Computed values

Task: estimate the r²SCAN+rVV10 result for the reaction iPrOH → OiPr* + H* (by O-H scission; iPrOH = isopropanol) on bare Ru(0001) (1.01 nm² cell) (remark: not checked against measurements).
Answer: ΔEr for forming the adsorbed products from the non-interacting reactants -1.96 eV

Q: What does optB88-vdW//rev-vdW-DF2 give for CH3CH2OH* dissociation to CH2CH2OH* + H* at the (110) surface of molybdenum (remark: not checked against measurements)?
A: The ΔrE for separately adsorbed species is -0.47 eV.